the gas-phase dissociative ionization e⁻ + NMe2Pr → (CH3)2NCHCH2CH3 + H⁺ + 2 e⁻, parent molecule: N,N-dimethylpropylamine by PBE0-D3(BJ)//ωB97X-D3(BJ) -> E_th (thermochemical, 0 K) 17.34 eV
gas-phase dissociative electron attachment e⁻ + Ga(acac) → Ga + acac⁻, acac: acetylacetonato by CCSD(T)//ωB97X-D3(BJ) (remark: not checked against measurements) -> E_th (thermochemical, 0 K) 1.58 eV
process GeH(OH)(g) + e⁻ → Ge(OH)(g) + H⁺(g) + 2e⁻ by r2SCAN-D4//ωB97X-D3(BJ) (remark: not checked against measurements) -> E_th (thermochemical, 0 K) 16.41 eV
gas-phase ion-pair formation e⁻ + Sb(SiMe3)3 → Sb(SiMe3)2⁻ + SiMe3⁺ + e⁻ by PBE0-D3(BJ)//ωB97X-D3(BJ) (remark: not checked against measurements) -> E_th (thermochemical, 0 K) 7.30 eV
the gas-phase dissociative electron attachment e⁻ + WCp2H2 → WCpH2 + Cp⁻ by B2GP-PLYP-D3(BJ)//ωB97X-D3(BJ) (remark: not checked against measurements; a ground state's spin is unsure) -> E_th (thermochemical, 0 K) 4.08 eV
gas-phase ion-pair formation e⁻ + SnCl2(NMe2)2 → SnCl(NMe2)2⁺ + Cl⁻ + e⁻ by B2GP-PLYP-D3(BJ)//ωB97X-D3(BJ) (remark: not checked against measurements; a ground state's spin is unsure) -> E_th (thermochemical, 0 K) 7.03 eV
the gas-phase dissociative electron attachment e⁻ + Fe(dmbd)(CO)2 → Fe(CO)2⁻ + dmbd, dmbd: 2,3-dimethylbutadiene by B2GP-PLYP-D3(BJ)//ωB97X-D3(BJ) (remark: not checked against measurements; a ground state's spin is unsure; spin-contaminated) -> E_th (thermochemical, 0 K) 1.39 eV
reaction SiFCl(g) + e⁻ → SiCl⁺(g) + F(g) + 2e⁻ by PBE0-D3(BJ)//ωB97X-D3(BJ) (remark: not checked against measurements) -> E_th (thermochemical, 0 K) 13.57 eV
gas-phase ion-pair formation e⁻ + PCl2(NHMe) → PCl(NHMe)⁺ + Cl⁻ + e⁻ by PBE0-D3(BJ)//ωB97X-D3(BJ) (remark: not checked against measurements) -> E_th (thermochemical, 0 K) 6.92 eV
gas-phase negative ion formation via e⁻ + TiClBr3 → TiClBr2 + Br⁻ by PBE0-D3(BJ)//ωB97X-D3(BJ) (remark: not checked against measurements) -> E_th (thermochemical, 0 K) -0.11 eV
gas-phase negative ion formation via e⁻ + TaCl2(OH) → TaCl(OH) + Cl⁻ by r2SCAN-D4//ωB97X-D3(BJ) (remark: not checked against measurements; a ground state's spin is unsure) -> E_th (thermochemical, 0 K) 1.39 eV
electron-attachment-induced CO loss from gas-phase GaH3(CO) giving GaH3⁻ by r2SCAN-D4//ωB97X-D3(BJ) (remark: not checked against measurements) -> E_th (thermochemical, 0 K) -0.04 eV
electron-attachment-induced H2O loss from gas-phase BCl2(OH2) giving BCl2⁻ by CCSD(T)//ωB97X-D3(BJ) (remark: not checked against measurements) -> E_th (thermochemical, 0 K) -1.14 eV
the gas-phase dissociative ionization e⁻ + CoCp(NH3) → CoCp + NH3⁺ + 2 e⁻ by B2GP-PLYP-D3(BJ)//ωB97X-D3(BJ) (remark: not checked against measurements) -> E_th (thermochemical, 0 K) 11.44 eV
gas-phase ion-pair dissociation e⁻ + CHF2OCH3 → CH3OCHF⁺ + F⁻ + e⁻, parent molecule: difluoromethyl methyl ether by ωB97M-V//ωB97X-D3(BJ) (remark: not checked against measurements) -> E_th (thermochemical, 0 K) 8.77 eV
reaction Mo(NH2)(g) + e⁻ → Mo⁺(g) + NH2(g) + 2e⁻ by CCSD(T)//ωB97X-D3(BJ) (remark: not checked against measurements; a structure keeps a stray imaginary mode) -> E_th (thermochemical, 0 K) 9.78 eV